formula; space group; case; functional; DOS within ~0.2 eV of E_F [states/eV per atom]; mean Fermi speed [10⁵ m/s]
TaNbW2; Pmmm; -1.5% biaxial strain in the (001) plane; LDA; 0.648; 7.229